When unstrained MoN (hexagonal, ordered, P63mc) is measured, the band gap is 0 eV (a metal, no gap). When hexagonal MoN in No. 194 (+1% axial strain in the [0001] direction) is calculated with GGA-PBEsol, the calculated energy gap is 0.0 eV. When orthorhombic InAl₄SbAs₄ in No. 44 (+1.5% biaxial strain in (001), no Poisson relaxation) is calculated with AM05, the calculated energy gap is 0.8 eV. When orthorhombic Cs₂SiAsP in No. 46 is calculated with GGA-PBEsol, the calculated energy gap is 1.1 eV. As measured, In0.5Al0.5N (alloy, wurtzite, P63mc) has an optical gap of 2.56 eV (film, sputtered on sapphire, degenerate n-type 10^20-10^21 cm-3, Burstein-Moss shifted). We ran r²SCAN on orthorhombic ordered In₀.₅Al₀.₅N in No. 31 and found that its calculated energy gap is 1.5 eV. When InAlBP3 in P3m1 (on the lattice of InAlBAs3) is calculated with HSE06, the calculated energy gap is 0.7 eV. We ran SG4 on tetragonal Ta₄FeCo in No. 97 and found that its calculated energy gap is 0.0 eV. As measured, unstrained SnSe2 (P-3m1) has a band gap of 1.02 eV. We ran PBEsol+D3(BJ) on 1T-SnSe₂ (ε_biax = -1.5% in the (0001) plane) and found that its calculated energy gap is 0.5 eV. We ran HSE12 on hexagonal Ti₄AlC₂Se in No. 187 (fixed Ti₄GaC₂Se cell) and found that its calculated energy gap is 0.0 eV. When monoclinic GaSCl in No. 11 is calculated with TASK, the calculated energy gap is 3.9 eV. We ran SCAN on monoclinic Cu₂HgIn₂S₅ in No. 8 and found that its calculated energy gap is 0.0 eV. We ran HSE06 on orthorhombic BaCaHf₂O₆ in No. 44 (fixed SrCaHf₂O₆ cell) and found that its calculated energy gap is 5.8 eV. We ran GGA-PBEsol on TaAg in P4/mmm and found that its calculated energy gap is 0.0 eV. When rhombohedral PbGeS₂ in No. 166 is calculated with TASK, the calculated energy gap is 0.8 eV. When rhombohedral AlSiS in No. 166 (under 4 GPa) is calculated with HSE06+D3(BJ), the calculated energy gap is 1.3 eV. When cubic V₂MoRe in No. 216 (fixed V₂MoCr cell) is calculated with HSE06, the calculated energy gap is 0.0 eV. When hexagonal Os₂B₃ in No. 194 is calculated with r²SCAN, the calculated energy gap is 0.0 eV.